tetragonal MgTe (magnesium telluride) (P4$_{2}$/mnm), at 2 gigapascals | mTASK | computed band gap: 4.87 eV [expt.: MgTe (phase not stated) at ambient pressure: band gap = 3.5 eV (approximate value)]
orthorhombic Ta$_{5}$Mo (Cmmm) | PET-OMAD-S (machine-learned potential) | B$_{0}$: 189 GPa
trigonal Pb$_{2}$CaS$_{3}$ (P$\bar{3}$m1) | PBEsol | lowest zone-centre optic mode frequency (negative when imaginary): 47.57 cm-1
KInRuH6 (P312) | PBEsol | B$_{0}$: 40 GPa
trigonal TiVN (P3m1) | HSE06 | DOS within ~0.2 eV of E$_{F}$: 0.252 states/eV per atom | mean carrier speed at the Fermi energy: 3.107 10⁵ m/s | G$_{H}$: 119.9 GPa | E$_{VRH}$: 309.4 GPa | elastic stiffness constant C$_{11}$: 452.1 GPa | elastic stiffness constant C$_{12}$: 173.7 GPa
tetragonal Y$_{8}$Ru$_{2}$CoNi (P422) | BLYP | formation energy from the elements: -0.34 eV per atom
trigonal VNb$_{3}$C$_{2}$N$_{2}$ (P3m1) | r2SCAN+SOC | formation energy from the elements: -0.77 eV per atom
orthorhombic Y$_{2}$Mn$_{2}$CoNiGe$_{4}$ (C222) | r2SCAN | density: 6.870 g cm⁻³ | average nearest-neighbour interatomic distance: 2.559 Å | cell length a: 5.657 Å | b: 10.52 Å | lattice constant c: 5.652 Å | average of the 4 shortest interatomic distances from the Ni site: 2.437 Å
monoclinic BeP (C2/m) | TASK | computed band gap: 0.64 eV
rhombohedral HfZrCSe (R3m) | GAM | formation energy from the elements: -0.61 eV per atom
monoclinic Na$_{2}$AcLuS$_{4}$ (P2/m) | PBEsol | transverse sound velocity v$_{t}$ of the polycrystalline aggregate: 2.307 km s⁻¹ | Debye temperature derived from elastic moduli: 264.3 K
rhombohedral KYS$_{2}$ (R$\bar{3}$m) | r2SCAN+D3(BJ)-ATM | total (electronic + ionic) dielectric constant: 10.6
orthorhombic CaAu$_{2}$GeS$_{4}$ (I222) | HSE06 | effective mass of electrons: 0.33 m0
orthorhombic TiV$_{2}$C$_{2}$ (Immm) | optB86b-vdW | formation energy from the elements: -0.69 eV per atom
cubic TiV$_{4}$W (F$\bar{4}$3m), biaxially strained by +2% in the (001) plane | r2SCAN (remark: without LO-TO splitting) | top zone-centre optical mode: 378 cm-1
hexagonal CaAu$_{2}$Ga$_{3}$ (P6/mmm) | r2SCAN | density: 9.323 g cm⁻³ | average nearest-neighbour interatomic distance: 2.783 Å | cell length a: 5.492 Å | lattice constant c: 4.386 Å | average of the 6 shortest interatomic distances from the Au site: 2.706 Å
In3Ga3Sb2As4 (Cm) | r2SCAN | density: 5.516 g cm⁻³ | average nearest-neighbour interatomic distance: 2.549 Å | cell length a: 15.94 Å | b: 4.256 Å | lattice constant c: 10.12 Å | lattice parameter β (conventional cell): 105.7 deg
tetragonal Cs$_{2}$TaSBr$_{5}$ (I4mm) | PBEsol (remark: doubtful) | orientationally averaged effective hole mass (harmonic average): 1.433 m0
SrCaNb2B8 (Immm) | PBEsol | Debye temperature derived from elastic moduli: 871.8 K
tetragonal MgCu$_{2}$GeTe$_{4}$ (I$\bar{4}$2m) | HSE06 | computed E$_{g}$^dir: 0.931 eV
Sc3SnC (Pm-3m) | optB88-vdW | volume per atom: 18.6 A^3/atom
tetragonal Sc$_{4}$AuIn$_{3}$ (P4/mmm) | AM05 (remark: doubtful: it includes the strain energy of another functional's geometry) | formation energy from the elements: -0.54 eV per atom
tetragonal YRuSi (P4/nmm) | HSE06 | lowest zone-centre optic mode frequency (negative when imaginary): 134.8 cm-1
tetragonal BeLiVO$_{4}$ (I$\bar{4}$) | PBEsol | elastic stiffness constant C$_{33}$: 104.2 GPa | elastic stiffness constant C$_{44}$: 44.50 GPa | Hill-averaged Poisson ratio: 0.228 | longitudinal wave velocity of the polycrystalline aggregate: 6.306 km s⁻¹ | transverse sound velocity v$_{t}$ of the polycrystalline aggregate: 3.744 km s⁻¹ | Debye temperature derived from elastic moduli: 553.9 K